WC gives MoMn2Si (space group C2/m) an electronic DOS in a window of about ±0.4 eV centered on the Fermi energy of 0.611 states/eV per atom.
r²SCAN-L gives a neutral Mo vacancy defect (VMo) in TiMoB4 (titanium molybdenum boride) (space group P6/mmm) (supercell of 24 atoms) an electronic DOS in a window of about ±0.4 eV centered on the Fermi energy of 0.300 states/eV per atom.
HSE gives the (11-20) surface of Mo2Ru3Ni (space group P3m1) (8.1 Å film) an electronic DOS in a window of about ±0.2 eV centered on the Fermi energy of 0.728 states/eV per atom.
HSE predicts that a sheet of TlAsS2 (space group P-1) (1 layer) has a computed bandgap energy of 2.08 eV. In experiments on bulk TlAsS2 (lorandite, P21/c), the band gap is 1.8 eV.
PBEsol+DMFT predicts that Mn2FePtNi4 (space group Cmmm) has a highest long-lived on-site d-electron moment in the paramagnetic (PM) phase of 3.569 μ_B and a maximum short-time (τ = 0) d-shell moment of 3.725 μ_B.
r²SCAN gives the Mg-Ga-Sn compound Mg6GaSn (space group P4/mmm) an electronic DOS in a window of about ±0.4 eV centered on the Fermi energy of 0.345 states/eV per atom.
HISS predicts that a Sc5GeS5(100) slab (space group C2/m) (film thickness 11.0 Å) has a computed bandgap energy of 0.00 eV.
PET-OMat-S (machine-learned potential) gives Ga incorporated on the Cd sublattice (GaCd) (next to 1 S and 3 Se) in MgCd5S2Se4 (space group R3) (1-in-10 replacement) a substitutional energy of 0.64 eV.
SCAN predicts that CaV2O5 (calcium vanadium oxide) (space group P21/m) has a highest spin moment of any atom of 0.987 μ_B.
SCAN gives LiFeSnPbO6 (space group R3) (remark: doubtful: the run may have ended in a false, metastable or unconverged electronic or spin state) a magnetic moment per atom of 0.12 μB/atom.
HSE predicts that the (110) surface plane of La-Y-Ag compound La5YAg4 (space group P4/mmm) (film thickness 10.6 Å) (remark: doubtful: it includes the strain energy of another functional's geometry) has a surface energy γ of 0.80 J/m^2.
vdW-DF3-opt2 predicts that the (110) surface plane of SnGe2 (tin germanide) (space group Imma) (8.0 Å thick hydrogen-passivated film) (remark: doubtful: it includes the strain energy of another functional's geometry) has a surface formation energy with respect to the bulk and H2 molecules of 0.507 J/m^2.
r²SCAN predicts that a neutral B vacancy defect (VB) in Al3B2As5 (space group Cm) (30-atom supercell, referenced to the pure elements) has an energy of formation of 1.88 eV.
HISS gives the Ca-Ir-Zn-Ga compound Ca2Ir4ZnGa3 (space group P-4m2) a bulk modulus B of 127 GPa.
r²SCAN gives an Al4GaP3As2(010) slab (space group Cm) (film thickness 7.8 Å) a surface energy γ of 0.93 J/m^2.
HSE gives C incorporated on the N sublattice (CN) in La9In3N2 (lanthanum indium nitride) (space group P-3m1) (1-in-4 replacement) an electronic DOS in a window of about ±0.4 eV centered on the Fermi energy of 0.600 states/eV per atom.